La3Ni2RhPt6 (space group R-3m) was studied in DFT (r2SCAN), where its d ln M/d ln V equals 2.51 and its bulk modulus −V(∂P/∂V) equals 162 GPa. Within DFT (r2SCAN), Ti2CoRh (space group P4/mmm) is found to have a magnetization M of 0.00 μB/atom.